crystal, space group, theory, atomic volume [Å3/atom]
SnHgSe2, No. 187, PBE+D3(BJ), 32.8